DFT-HSE06 run on monoclinic ZrO2, nitrogen–germanium defect pair (N_O–Ge_Zr), charge 0, spin 1/2, on the O site with 3 Zr at a mean 2.09 Å, about C1 symmetry, nucleus: Ge with 5 O at 1.86 to 2.07 Å and 1 N at 1.93 Å, part of the defect, 1.93 Å from the atom with the most spin (remark: this charge is never the stable one; the isotropic part lacks core polarization) finished: a_iso(⁷³Ge) = 24.2 MHz, ⁷³Ge dipolar hyperfine constant T (A∥ = a_iso + 2T) = 0.49 MHz
r2SCAN+rVV10 run on fluorinated wurtzite ZnO(10-10), with 11.9 F per nm², Cl atom (in ClH2Si; bonded to Si) of reacted SiH2Cl2 (split into ClFH2Si (with F from the slab, with no bond to the surface) and Cl (on Zn)), coverage 0.75 per nm² (remark: the surface is metastable, as it has a lower form; other products may be lower) finished: interatomic distance between bonded Cl and Si atoms = 2.02 angstrom, height h above the top non-H atom of the adsorbate-free slab = 2.5 angstrom
DFT-r2SCAN run on N_2O≡Si• dangling bond with added Br, near the Si4O5N2/Si(001) interface, 1.9 Å into the amorphous Si4O5N2 from interface 1 (remark: one site in one model; the site was built around H, so may be tight; a lower structure may be missing; not checked against measurements) finished: E(products) − E(reactants) for passivation by atom exchange with molecular Br2, with εF at silicon midgap = -2.25 eV, passivation reaction energy ΔEr (products minus reactants, HBr source, 1/2 H2 by-product, EF at mid-gap of Si) = -1.71 eV
r2SCAN + a Boltzmann size-effect model run on Lu2Ni2In (Cmmm), (101) top surface, current along [10-1], single crystal with fully diffuse surfaces, with the a axis shorter than b (remark: not checked against measurements; its bulk resistivity comes from a calculation that missed its lab check) finished: film resistivity ρ at t = 5 nm, T = 295 K = 28.5 μΩ·cm, film resistivity ρ at t = 10 nm, T = 295 K = 19.7 μΩ·cm, film resistivity ρ at t = 20 nm, T = 295 K = 15.2 μΩ·cm
DFT-r2SCAN run on oxygen vacancy near the interface of silicon (111) with SiO2, 2.2 Å into the amorphous SiO2 from interface 2, at a site bonded to 2 Si (remark: one site in one model; one charge is only metastable; the carrier is trapped on other atoms nearby; its rebonding leaves an atom further out short of a bond; the same calculation in HSE06 missed its lab check) finished: Fermi energy relative to the Si VBM at which charge states +2 and +1 are equally stable = -0.08 eV, Fermi energy relative to the Si VBM at which charge states +1 and 0 are equally stable = -0.97 eV
DFT-r2SCAN run on Mg at the coincidence interface of Ru(0001) with N-terminated wurtzite AlN(000-1), most stable site, one solute atom per 0.76 nm², matched at 4:3 surface cells, rotated by 30°, AlN strained by 0.5% and 0.5% (remark: an idealized interface, with no sites tried inside the AlN) finished: r_min(Mg–N) measured from the solute = 2.33 angstrom, r_min(Mg–Ru) measured from the solute = 2.64 angstrom, r_min(Mg–Al) measured from the solute = 2.80 angstrom, Mg solute charge from Bader analysis = 1.65 e, volume of the Voronoi polyhedron around the Mg solute = 13.5 Å^3
HSE06 at r2SCAN's lattice run on polar orthorhombic HfO2 (Pca21), titanium–nitrogen defect pair (Ti_Hf–N_O), charge +1, at a 3-fold site of O, C1 symmetry, local vibrational mode: the only one, mainly a stretch of O-N (remark: its lab check passed, but had no case like this; may lie within the host's longitudinal optical band) finished: vibrational frequency in the harmonic approximation = 890 1/cm
r2SCAN+rVV10 run on GaN(0001) surface precovered with 3/4 ML NH2 and 1/4 ML NH3 atop Ga, with 3.8 HF per nm² then adsorbed, 1.05 nm² cell (remark: from a provisional projection; the polar slab has an unscreened field) finished: average H–N ICOHP of added H bonded to 1 N = -8.81 eV, mean ICOBI per H–N bond, added H with 1 N neighbours = 0.90